{"compound": "CoSiV", "space_group": "No. 216", "system": "tin substitutional on silicon (Sn_Si), 1 in 8", "method": "GGA-PBE", "lattice constant a [Å]": 5.468, "average bond length at the dopant site (4 nearest neighbors) [Å]": 2.458, "ΔV/V (per-atom volumes) [%]": 2.875}
{"compound": "Bi3SbS6", "system": "neutral S vacancy (site 3 of 6) in a sheet, 30-atom cell", "method": "AM05", "electron affinity [eV]": 4.15}
{"compound": "ordered Ge0.5Si0.5O2", "space_group": "No. 5", "method": "r²SCAN", "remark": "doubtful", "direction-averaged hole mass m_h (harmonic mean) [mₑ]": 5.064}
{"compound": "Ni3Zn2O8", "space_group": "P63mc", "method": "r²SCAN", "theoretical largest energy gap near the Fermi level [eV]": 0.435, "theoretical gap between the highest occupied and lowest unoccupied levels [eV]": 0.435}
{"compound": "Al2In2N3P(010) surface", "space_group": "No. 8", "system": "5.3 Å film", "method": "HSE", "theoretical band gap [eV]": 1.86}
{"compound": "Sc2Ge2S5", "system": "sheet", "method": "GGA-PBE", "electron affinity [eV]": 5.02}
{"compound": "Au2CuSn3", "space_group": "R-3c", "system": "(11-20) surface, 7.4 Å film", "method": "GGA-PBE", "work function Φ [eV]": 4.08}
{"compound": "CGe3Si4", "space_group": "No. 215", "system": "aluminum substitutional on silicon (Al_Si), 25% Al", "method": "GGA-PBE", "N(E) within ~0.4 eV of E_F [states/eV per atom]": 0.270}
{"compound": "NbCo2Al", "space_group": "P4/mmm", "method": "PET-OMat-S (machine-learned potential)", "bulk modulus B [GPa]": 185}
{"compound": "GeMg2O6Sn", "space_group": "No. 146", "system": "aluminum substitutional on germanium (Al_Ge), 1 in 4", "method": "HSE03", "theoretical largest energy gap near the Fermi level [eV]": 4.176, "theoretical gap between the highest occupied and lowest unoccupied levels [eV]": 0.000, "total spin moment m_s of the cell [μ_B]": 1, "largest single-site spin moment (m_max) [μ_B]": 0.143}
{"compound": "cobalt metal(001) surface", "space_group": "No. 225", "system": "12.1 Å film", "method": "GGA-PBEsol", "total magnetic moment per atom [μB per atom]": 1.66}
{"compound": "CN3NbTi3", "space_group": "No. 160", "method": "GGA-PBEsol", "lattice constant a [Å]": 3.018, "c lattice constant [Å]": 29.68}
{"compound": "rutile SnO2", "space_group": "P42/mnm", "system": "neutral Sn vacancy, 24-atom cell", "method": "GGA-PBEsol", "remark": "doubtful: the moment doesn't fit the electron count, so bands are partly filled on this k-mesh", "total spin moment m_s of the cell [μ_B]": 2.68, "largest single-site spin moment (m_max) [μ_B]": 0.386}
{"compound": "Co4HfSi4Zr(010) surface", "space_group": "No. 12", "system": "5.5 Å film", "method": "PET-OMat-S (machine-learned potential)", "E_surf [J m⁻²]": 2.43}
{"compound": "Si4TaW(100) surface", "space_group": "No. 12", "system": "8.0 Å film", "method": "GGA-PBE", "work function Φ [eV]": 4.32}
{"compound": "NiPdSi4Ti2", "space_group": "No. 6", "system": "neutral palladium on the silicon site (Pd_Si) (next to 2 Ni, 1 Pd, 3 Si and 4 Ti), 32-atom cell", "method": "GGA-PBEsol", "N(E) within ~0.4 eV of E_F [states/eV per atom]": 0.456}